DFT results

[HSE06] Ge6SSe4Te (space group No. 8), P = 4.5 GPa: calculated Eg (direct) = 0.345 eV